* Mg2H2GeO5 (space group Imm2), sheared by +4.5% between the [010] and [001] axes: PBEsol (remark: doubtful: the cell may not be fully relaxed) mean electron effective mass 0.44 electron masses
* InGaScAlO6 (space group Cm), +1.5% biaxial strain in the (001) plane: PBEsol mean electron effective mass 0.32 electron masses
* ilmenite ZnSnO3: LDA mean electron effective mass 0.18 electron masses
* PbFCl-type BiOBr: PBE+D3(BJ) mean electron effective mass 0.39 electron masses
* cubic perovskite RbMnF3: LDA mean electron effective mass 0.45 electron masses
* SnGe3O8 (space group P2), -2% axial strain in the [001] direction: PBEsol mean electron effective mass 0.21 electron masses
* Pb4SSe3 (space group Pmm2): vdW-DF-cx (remark: doubtful) mean electron effective mass 0.14 electron masses
* Bi2WO6 (space group Cmce), +2% axial strain in the [001] direction: PBEsol mean electron effective mass 0.31 electron masses